DFT results

compound & space group & functional & result \\
\hline
ZnAuF5 & P-1, triclinic & r2SCAN meta-GGA & elastic stiffness C44 36.0 GPa; elastic stiffness C55 21.6 GPa; elastic stiffness C66 18.1 GPa; elastic stiffness C14 10.5 GPa; elastic stiffness C15 -2.9 GPa; elastic stiffness C16 -1.4 GPa \\
RbFeMo2O8 (rubidium iron molybdate) & P-3, trigonal & r2SCAN+U & elastic stiffness C15 -0.2 GPa \\
BaCaGaGe & Amm2 & r2SCAN meta-GGA & elastic stiffness C44 20.5 GPa; elastic stiffness C55 18.0 GPa; elastic stiffness C66 37.4 GPa \\
C2H4O2N2 & P21/c, monoclinic & r2SCAN+rVV10 & elastic stiffness C44 29.2 GPa; elastic stiffness C55 15.7 GPa; elastic stiffness C66 11.4 GPa; elastic stiffness C15 3.6 GPa; elastic stiffness C25 4.2 GPa; elastic stiffness C35 25.3 GPa \\
Ag6Zn3F14 & P3, trigonal & r2SCAN meta-GGA & elastic stiffness C15 2.4 GPa \\
Sc3AsO7 & C2221, orthorhombic & r2SCAN meta-GGA & elastic stiffness C44 123 GPa; elastic stiffness C55 146 GPa; elastic stiffness C66 78.3 GPa \\
HgSc2S4 & Fd-3m, cubic & r2SCAN meta-GGA & elastic stiffness C11 96.5 GPa; elastic stiffness C12 65.4 GPa; elastic stiffness C44 35.9 GPa \\
Ag4SbSe4 & C2/m & r2SCAN+rVV10 & elastic stiffness C46 -4.4 GPa \\